Calculated properties

Formula	Space group	Theory	Remark	Result
K2PbSnGeTe4	Cm	r2SCAN	-	density 5.202 g/cm³; mean distance to the nearest neighbour 3.026 Å; lattice constant a 18.11 Å; lattice constant b 4.337 Å; lattice constant c 9.113 Å; β of the conventional cell 118.3 °
rhombohedral AlCu4Ag2	No. 160	PBEsol	-	density 8.687 g/cm³; mean distance to the nearest neighbour 2.562 Å; lattice constant a 2.726 Å; lattice constant c 44.29 Å; mean distance from the Ag site to its 12 nearest neighbours 2.779 Å
LaMn12	I4/mmm	r2SCAN	doubtful	density 6.250 g/cm³; mean distance to the nearest neighbour 2.645 Å; lattice constant a 9.071 Å; lattice constant c 5.154 Å; mean distance from the Mn site to its first shell of neighbours 2.772 Å
hexagonal GaMo3C2	No. 194	r2SCAN	-	density 8.539 g/cm³; mean distance to the nearest neighbour 2.223 Å; lattice constant a 3.069 Å; lattice constant c 18.20 Å; mean distance from the Mo site to its first shell of neighbours 2.142 Å
monoclinic Al6N3As2Sb	No. 8	r2SCAN	-	density 4.019 g/cm³; mean distance to the nearest neighbour 2.053 Å; lattice constant a 11.94 Å; lattice constant b 3.527 Å; lattice constant c 10.24 Å; β of the conventional cell 114.3 °
orthorhombic Pt3GeS4	No. 25	r2SCAN	-	density 8.528 g/cm³; mean distance to the nearest neighbour 2.267 Å; lattice constant a 3.731 Å; lattice constant b 7.064 Å; lattice constant c 5.807 Å; mean distance from the Pt site to its 4 nearest neighbours 2.370 Å
trigonal Mo3V2Nb4	No. 164	r2SCAN	-	density 8.715 g/cm³; mean distance to the nearest neighbour 2.679 Å; lattice constant a 4.527 Å; lattice constant c 8.172 Å; mean distance from the V site to its 8 nearest neighbours 2.749 Å
orthorhombic CoRu2Ta	No. 25	r2SCAN	-	density 13.47 g/cm³; mean distance to the nearest neighbour 2.637 Å; lattice constant a 3.789 Å; lattice constant b 3.815 Å; lattice constant c 7.540 Å; mean distance from the Ta site to its 12 nearest neighbours 2.681 Å